Simulation summary

rev-vdW-DF2 predicts that Sc substituting for Y in Y2Co3Ge [R-3m] (1 in 8) has a density of states within about 0.4 eV of the Fermi level of 1.093 states/eV per atom.
HSE06 gives monoclinic MgZnHg₄Se₆ [Cm, no. 8] a volume of 27.7 Å³ per atom.
PET-OMat-S (machine-learned potential) gives LaIr2Al3 [Cmcm] a shear modulus (Hill average) of 47.72 GPa, a Young's modulus (Hill average) of 126.3 GPa, a Poisson's ratio (Hill average) of 0.323, a longitudinal speed of sound in a polycrystal of 4.506 km/s, a transverse speed of sound in a polycrystal of 2.304 km/s and an elastic Debye temperature of 290.0 K.
HSE06 gives the (001) surface of Fe8Sn [I4/mmm] (5.3 Å film) a net magnetic moment of 2.65 μB per atom.
HSEsol predicts that MoNi2 [P6/mmm] has a density of states within about 0.4 eV of the Fermi level of 0.629 states/eV per atom.
rSCAN gives CsCl-type RhIn [Pm-3m, no. 221] a density of states within about 0.4 eV of the Fermi level of 0.488 states/eV per atom.
LDA gives the monoclinic Zn₂SnAs₃ (010) surface [Cc, no. 9] (18.3 Å thick film) a work function of 5.33 eV.
r2SCAN gives the (001) surface of Fe2Al3 [I4/mmm] (14.2 Å film) a work function of 3.28 eV.